With LDA, we obtain for wurtzite GaN containing 33.3 at.% yttrium relative to total cations ((0001) film, +2% biaxial strain, one Ga$_{32}$Y$_{16}$N$_{48}$ SQS, single-domain) (remark: not checked against measurements) a stiffness matrix element C11 of 227 GPa, a stiffness matrix element C12 of 121 GPa, a stiffness matrix element C13 of 112 GPa, a stiffness matrix element C33 of 201 GPa and a stiffness matrix element C44 of 72 GPa.
With r2SCAN, we obtain for polar o-ZrO$_2$ with 12.5% of the cations replaced by Ti (biaxially strained (-2%) (111) film, one Zr$_{28}$Ti$_4$O$_{64}$ special quasi-random supercell, monodomain state, direction 1 the long axis and direction 3 the polar axis, with P measured from fluorite) (remark: not checked against measurements) a stiffness matrix element C11 of 339 GPa, a stiffness matrix element C22 of 379 GPa, a stiffness matrix element C33 of 364 GPa, a stiffness matrix element C23 of 116 GPa, a stiffness matrix element C13 of 87 GPa and a stiffness matrix element C12 of 129 GPa.
Calculations on polar orthorhombic (Pca21) Hf0.5Zr0.5O2 with Zn on 3.12% of the cation sites and compensating vacancies on 1.56% of the O sites ((001) film at -2% biaxial strain, one quasi-random Zr16Hf15ZnO63 cell, single domain, axis 1 the long one and 3 along the polarization as counted from fluorite) with r²SCAN+rVV10 (remark: not checked against measurements) yield a stiffness matrix element C11 of 437 GPa, a stiffness matrix element C22 of 391 GPa, a stiffness matrix element C33 of 415 GPa, a stiffness matrix element C23 of 150 GPa, a stiffness matrix element C13 of 139 GPa and a stiffness matrix element C12 of 193 GPa.
Calculations on wurtzite ZnO containing 16.7 at.% magnesium relative to total cations ((0001) film, -3% biaxial strain, one Zn$_{40}$Mg$_8$O$_{48}$ SQS, single-domain) with r²SCAN+rVV10 (remark: not checked against measurements) yield a stiffness matrix element C11 of 216 GPa, a stiffness matrix element C12 of 139 GPa, a stiffness matrix element C13 of 126 GPa, a stiffness matrix element C33 of 279 GPa and a stiffness matrix element C44 of 31 GPa.
With LDA, we obtain for HfO$_2$:Sc (Pca2₁, 6.25% cation-site substitution, 1.56% of O sites vacant for charge balance) (fully relaxed, one Hf$_{30}$Sc$_2$O$_{63}$ special quasirandom structure (SQS), single-domain, x_1 along the long axis and x_3 along P, with P referenced to fluorite) (remark: not checked against measurements) a stiffness matrix element C11 of 415 GPa, a stiffness matrix element C22 of 406 GPa, a stiffness matrix element C33 of 402 GPa, a stiffness matrix element C23 of 139 GPa, a stiffness matrix element C13 of 134 GPa and a stiffness matrix element C12 of 168 GPa.
With LDA, we obtain for wurtzite GaN containing 16.7 at.% lutetium relative to total cations ((0001) film, -1% biaxial strain, one Ga$_{40}$Lu$_8$N$_{48}$ SQS, single-domain) (remark: not checked against measurements) a stiffness matrix element C11 of 316 GPa, a stiffness matrix element C12 of 150 GPa, a stiffness matrix element C13 of 124 GPa, a stiffness matrix element C33 of 319 GPa and a stiffness matrix element C44 of 76 GPa.
With LDA, we obtain for wurtzite Al$_{0.75}$Sc$_{0.25}$N with 8.33% of the anions replaced by P (unstressed single-domain crystal, disorder represented by a single Al$_{36}$Sc$_{12}$P$_4$N$_{44}$ quasirandom cell) (remark: not checked against measurements) a stiffness matrix element C11 of 305 GPa, a stiffness matrix element C12 of 155 GPa, a stiffness matrix element C13 of 117 GPa, a stiffness matrix element C33 of 231 GPa and a stiffness matrix element C44 of 94 GPa.
With PBEsol, we obtain for wurtzite Al$_{0.75}$Sc$_{0.25}$N containing 16.7 at.% yttrium relative to total cations (unstressed single-domain crystal, disorder represented by a single Al$_{28}$Sc$_{12}$Y$_8$N$_{48}$ quasirandom cell) (remark: not checked against measurements) a stiffness matrix element C11 of 252 GPa, a stiffness matrix element C12 of 142 GPa, a stiffness matrix element C13 of 127 GPa, a stiffness matrix element C33 of 172 GPa and a stiffness matrix element C44 of 86 GPa.
With LDA, we obtain for wurtzite AlN with Nd on 25% of the cation sites (stress-free, one quasi-random Al36Nd12N48 cell, single domain) (remark: not checked against measurements) a stiffness matrix element C11 of 258 GPa, a stiffness matrix element C12 of 125 GPa, a stiffness matrix element C13 of 111 GPa, a stiffness matrix element C33 of 270 GPa and a stiffness matrix element C44 of 69 GPa.
Calculations on wurtzite GaN with Zn on 12.5% of the cation sites and Hf on 12.5% of the cation sites (stress-free, one quasi-random Ga36Zn6Hf6N48 cell, single domain) with r2SCAN (remark: not checked against measurements) yield a stiffness matrix element C11 of 311 GPa, a stiffness matrix element C12 of 134 GPa, a stiffness matrix element C13 of 111 GPa, a stiffness matrix element C33 of 292 GPa and a stiffness matrix element C44 of 82 GPa.
With PBEsol, we obtain for wurtzite AlN containing 16.7 at.% gadolinium relative to total cations ((0001) film, +2% biaxial strain, one Al$_{40}$Gd$_8$N$_{48}$ SQS, single-domain) (remark: not checked against measurements) a stiffness matrix element C11 of 272 GPa, a stiffness matrix element C12 of 113 GPa, a stiffness matrix element C13 of 109 GPa, a stiffness matrix element C33 of 243 GPa and a stiffness matrix element C44 of 94 GPa.
Calculations on polar orthorhombic (Pca21) Hf0.5Zr0.5O2 with Pb on 3.12% of the cation sites and compensating vacancies on 1.56% of the O sites (stress-free, one quasi-random Zr16Hf15PbO63 cell, single domain, axis 1 the long one and 3 along the polarization as counted from fluorite) with HSE06 (remark: not checked against measurements) yield a stiffness matrix element C11 of 346 GPa, a stiffness matrix element C22 of 382 GPa, a stiffness matrix element C33 of 382 GPa, a stiffness matrix element C23 of 122 GPa, a stiffness matrix element C13 of 96 GPa and a stiffness matrix element C12 of 128 GPa.